DFT results

Compound	System	Method	Bader effective charge of fluorine in the ground state [e]	Bader charge on F in the core-hole state, including the charge of the hole [e]	Screening electrons gained by the adsorbate with the core hole (Bader count, which overstates charge transfer)	Difference between the highest and lowest initial-state F 1s shifts of like atoms [eV]
hydroxylated monoclinic HfO2(-111), with 2.3 terminal OH and 2.3 bridging OH per nm²	F atom (bonded to C; one of 2 alike) of intact adsorbed CHF3, coverage 0.76 per nm²	r2SCAN on r2SCAN+rVV10 geometries	-0.67	0.08	0.08	0.06